We ran DD-RSH-CAM on CuInSe$_4$Si (I$\bar{4}$) and found that its calculated electronic band gap is 2.5 eV.
When IrPtRhTi (Pmmm) (uniaxial strain ε = +1.5% along [100]) is calculated with r²SCAN, the calculated electronic band gap is 0.0 eV.